Simulation summary

Formula & Symmetry & System & Theory & Remark & Result \\
\hline
cubic Ni$_{3}$InN & Pm-3m & - & rev-vdW-DF2 & - & DOS near E$_{F}$ (about ±0.4 eV) 0.455 states/eV per atom \\
hexagonal ordered Mg$_{2.5}$Zn$_{0.5}$Ga & P6$_{3}$/mmc & - & DFT-HSE06 & - & DOS near E$_{F}$ (about ±0.4 eV) 0.238 states/eV per atom \\
monoclinic Ca$_{2}$YPt$_{9}$ & C2/m & Sr substituting for Ca, 1/6 substitution & HSEsol & - & DOS near E$_{F}$ (about ±0.4 eV) 0.493 states/eV per atom \\
rhombohedral HfZr$_{3}$WC$_{5}$ & R3m & neutral Hf on the Zr site (site 2 of 3), 30-atom host supercell & DFT (LDA) & doubtful: the cells may differ in a second way, such as a distortion that only some of them made, so their differences needn't come from the stated change & DOS near E$_{F}$ (about ±0.4 eV) 0.225 states/eV per atom \\
Sc3Ag4Ge2 & P31m & neutral Ag vacancy (12-fold site), 27-atom cell & DFT-r2SCAN & - & DOS near E$_{F}$ (about ±0.4 eV) 0.496 states/eV per atom \\
rhombohedral B₂CrO₆Zn & No. 148 & - & DFT-r2SCAN & - & DOS near E$_{F}$ (about ±0.4 eV) 0.195 states/eV per atom; spin polarization ratio near the Fermi energy 99.17 %; maximum site-projected spin moment 1.891 Bohr magnetons \\
Sn3GeSi12 & Cm & - & DFT-r2SCAN & - & DOS near E$_{F}$ (about ±0.4 eV) 0.098 states/eV per atom \\
Y2CoNiB2N2 & P-4m2 & neutral Co-on-N antisite, 32-atom cell & DFT-HSE06 & - & DOS near E$_{F}$ (about ±0.4 eV) 0.253 states/eV per atom \\
hexagonal Ru$_{2}$IrCo & P-6m2 & Pt substituting for Co, dopant: Pt, 12.5% & DFT-PBEsol & - & DOS near E$_{F}$ (about ±0.4 eV) 1.073 states/eV per atom; spin polarization ratio near the Fermi energy 0.35 % \\
triclinic Pb$_{2}$Sn$_{3}$HgTe$_{6}$ & P-1 & Sb substituting for Pb, 1/6 substitution & TM & doubtful: the cells may differ in a second way, such as a distortion that only some of them made, so their differences needn't come from the stated change & DOS near E$_{F}$ (about ±0.4 eV) 0.242 states/eV per atom \\
monoclinic Hf$_{2}$Zr$_{5}$NbN$_{8}$ & P2/m & neutral Zr on the Hf site, 32-atom host supercell & DFT-HSE06 & - & DOS near E$_{F}$ (about ±0.4 eV) 0.265 states/eV per atom \\
orthorhombic NiVO$_{4}$ & Imma & W substituting for vanadium, 1/6 substitution & DFT-PBEsol & doubtful: the moment doesn't fit the electron count, so bands are partly filled on this k-mesh & DOS near E$_{F}$ (about ±0.4 eV) 0.463 states/eV per atom; spin polarization ratio near the Fermi energy 14.35 %; total magnetization of the cell 3.947 Bohr magnetons; maximum site-projected spin moment 0.771 Bohr magnetons \\
tetragonal ScTi$_{2}$Al$_{4}$ & I4/mmm & neutral H interstitial, 28-atom host supercell & DFT (LDA) & - & DOS near E$_{F}$ (about ±0.4 eV) 0.852 states/eV per atom \\
Ta3WRu2 & Imma & - & DFT-PBEsol & - & DOS near E$_{F}$ (about ±0.4 eV) 0.725 states/eV per atom; Hill-averaged shear modulus G$_{H}$ 107.2 GPa; E$_{Hill}$ 284.4 GPa; ν$_{VRH}$ 0.326; polycrystalline longitudinal sound velocity 5.054 km/s; polycrystalline transverse sound velocity 2.566 km/s \\
trigonal WMo$_{2}$VSe$_{8}$ & P3m1 & Bi substituting for Mo (site 2 of 2), 1/6 substitution & r2SCAN+rVV10 & - & DOS near E$_{F}$ (about ±0.4 eV) 0.209 states/eV per atom; spin polarization ratio near the Fermi energy 2.40 %; total magnetization of the cell 3.417 Bohr magnetons; maximum site-projected spin moment 1.161 Bohr magnetons \\
tetragonal Rh$_{4}$CuZnGa$_{2}$ & P4/mmm & - & BEEF-vdW & - & DOS near E$_{F}$ (about ±0.4 eV) 0.627 states/eV per atom \\
tetragonal Sr$_{2}$MnCu$_{3}$As$_{4}$ & P-4m2 & Si substituting for As (site 2 of 3), 1/16 substitution & DFT-PBEsol & not the ground state & DOS near E$_{F}$ (about ±0.4 eV) 0.365 states/eV per atom; spin polarization ratio near the Fermi energy -16.94 %; total magnetization of the cell 17.42 Bohr magnetons; maximum site-projected spin moment 3.693 Bohr magnetons \\
orthorhombic Zr$_{2}$CuSi$_{4}$ & Cmcm & Hf substituting for Zr (10-fold site), dopant: Hf, 25% & DFT (LDA) & - & DOS near E$_{F}$ (about ±0.4 eV) 0.277 states/eV per atom \\
rhombohedral Y$_{2}$Ir$_{3}$Zn & R-3m & - & r2SCAN-L & - & DOS near E$_{F}$ (about ±0.4 eV) 0.701 states/eV per atom \\
tetragonal Ti$_{4}$NbGa$_{3}$ & I4/mmm & Al substituting for Ga (14-fold site), 1/12 substitution & DFT-r2SCAN & - & DOS near E$_{F}$ (about ±0.4 eV) 0.547 states/eV per atom \\
trigonal Ba$_{3}$ScFe$_{2}$O$_{9}$ & P-3m1 & - & rMS-RPBEl & - & DOS near E$_{F}$ (about ±0.4 eV) 0.190 states/eV per atom; spin polarization ratio near the Fermi energy 45.35 %; maximum site-projected spin moment 2.901 Bohr magnetons \\
Mg2ScZn & F-43m & neutral Mg vacancy (next to 4 Mg and 4 Zn), 32-atom cell & DFT-PBEsol & - & DOS near E$_{F}$ (about ±0.4 eV) 0.446 states/eV per atom \\
orthorhombic MoReS$_{2}$Te$_{2}$ & Imm2 & neutral Te on the S site (next to 2 Mo and 1 Re), 24-atom host supercell & LAK & - & DOS near E$_{F}$ (about ±0.4 eV) 0.401 states/eV per atom \\
tetragonal Y$_{2}$RhCoC & P4/mmm & - & DFT-HSE06 & - & DOS near E$_{F}$ (about ±0.4 eV) 0.395 states/eV per atom \\